amorphous oxide with a metal composition of In:Ga:Zn = 3:1:1, In atom (bonded to 5 O; 3.70 Å from the defect) at an O vacancy holding one H (charge +1; as H on metal; the missing O was bonded to 2 In and 2 Zn; nearest metals Zn at 1.9 Å, Zn at 1.9 Å, In at 2.1 Å, In at 2.5 Å and Zn at 3.7 Å) by r2SCAN (remark: such values missed their lab check, which had only other elements; a learned potential made the glass) → quadrupole coupling C_Q of ¹¹⁵In 129 MHz, field-gradient asymmetry η 0.67
non-crystalline In-Zn oxide of metal composition In:Zn = 5:1, In atom (bonded to 6 O at 2.03 to 2.52 Å), defect-free, quenched sample 6 by HSE06 on r²SCAN geometries (remark: such values missed their lab check, which had only other elements; a learned potential made the glass) → quadrupole coupling C_Q of ¹¹⁵In -184 MHz
amorphous In2O3, In atom (with a share of the trapped electrons; neighbours O at 2.06, 2.14, 2.15, 2.24 and 2.28 Å; nearest metal In at 3.04 Å; 2.02 Å from the defect) at an O vacancy (charge 0; the missing O was bonded to 4 In; nearest metals In at 1.9 Å, In at 2.0 Å, In at 2.4 Å, In at 2.5 Å and In at 3.6 Å) by r2SCAN (remark: such values missed their lab check, which had only other elements; a learned potential made the glass; it may ionize in a larger cell) → quadrupole coupling C_Q of ¹¹⁵In -177 MHz, field-gradient asymmetry η 0.55
non-crystalline In-Ga oxide of metal composition In:Ga = 2:1, In atom (bonded to 6 O; to 5 O without the defect; 3.18 Å from the defect) at an O vacancy (charge +2; the missing O was bonded to 4 In; nearest metals In at 2.1 Å, In at 2.2 Å, In at 2.4 Å, In at 2.7 Å and In at 3.2 Å) by r2SCAN (remark: such values missed their lab check, which had only other elements; a learned potential made the glass) → quadrupole coupling C_Q of ¹¹⁵In -169 MHz, field-gradient asymmetry η 0.62
non-crystalline In-Ga oxide of metal composition In:Ga = 3:1, In atom (bonded to 5 O; to 6 O without the defect; 2.67 Å from the defect) at an O vacancy (charge +2; the missing O was bonded to 3 In and 1 Ga; nearest metals Ga at 2.0 Å, In at 2.3 Å, In at 2.7 Å, In at 2.8 Å and In at 3.1 Å) by LAK on r²SCAN geometries (remark: such values missed their lab check, which had only other elements; a learned potential made the glass) → quadrupole coupling C_Q of ¹¹⁵In 312 MHz
non-crystalline In-Zn oxide of metal composition In:Zn = 2:1, In atom (bonded to 4 O; to 5 O without the defect; 2.03 Å from the defect) at an O vacancy (charge +2; the missing O was bonded to 3 In; nearest metals In at 2.0 Å, In at 2.5 Å, In at 3.4 Å, In at 3.5 Å and In at 3.7 Å) by HSE06 on r²SCAN geometries (remark: such values missed their lab check, which had only other elements; a learned potential made the glass) → quadrupole coupling C_Q of ¹¹⁵In 372 MHz
non-crystalline In-Ga oxide of metal composition In:Ga = 1:2, In atom (bonded to 5 O; 3.19 Å from the defect) at an O vacancy holding one H (charge +1; as H on metal; the missing O was bonded to 1 In and 2 Ga; nearest metals Ga at 1.7 Å, In at 2.2 Å, Ga at 2.4 Å, In at 3.2 Å and Ga at 3.6 Å) by LAK on r²SCAN geometries (remark: such values missed their lab check, which had only other elements; a learned potential made the glass) → quadrupole coupling C_Q of ¹¹⁵In -298 MHz
non-crystalline In-Ga oxide of metal composition In:Ga = 1:1, In atom (bonded to 5 O and 1 H; to 6 O without the defect; 2.09 Å from the defect) at an O vacancy with one H 3.3 Å away (charge -1; as H on metal; the missing O was bonded to 1 In and 2 Ga; the metals nearest to the vacant site are In at 1.5 Å, Ga at 1.7 Å, Ga at 2.7 Å, Ga at 3.5 Å and In at 3.7 Å) by HSE06 on r²SCAN geometries (remark: such values missed their lab check, which had only other elements; a learned potential made the glass; metals trap two of the electrons, and in HSE06 such forms are almost never as stable as charge +1) → quadrupole coupling C_Q of ¹¹⁵In 227 MHz
amorphous oxide with a metal composition of In:Ga:Zn = 2:3:1, In atom (bonded to 6 O; 3.49 Å from the defect) at an O vacancy holding two H (charge 0; as two H on metals; the missing O was bonded to 1 In, 2 Ga and 1 Zn; nearest metals Ga at 2.0 Å, Ga at 2.2 Å, In at 2.3 Å, Zn at 2.8 Å and Ga at 3.4 Å) by HSE06 on r²SCAN geometries (remark: such values missed their lab check, which had only other elements; a learned potential made the glass) → quadrupole coupling C_Q of ¹¹⁵In -266 MHz
amorphous oxide with a metal composition of In:Ga:Zn = 4:1:1, In atom (bonded to 5 O; 3.93 Å from the defect) at an O vacancy with one H 4.0 Å away (charge -1; as H on metal; the missing O was bonded to 4 In; the metals nearest to the vacant site are In at 1.7 Å, In at 1.9 Å, In at 2.0 Å, Zn at 3.7 Å and Ga at 3.8 Å) by r2SCAN (remark: such values missed their lab check, which had only other elements; a learned potential made the glass; metals trap two of the electrons, and in HSE06 such forms are almost never as stable as charge +1) → quadrupole coupling C_Q of ¹¹⁵In 256 MHz, field-gradient asymmetry η 0.83